First-principles data

A (111) slab of CoPt3 (~11 Å thick) was studied in hybrid DFT (HSE06), where its work function equals 5.27 eV.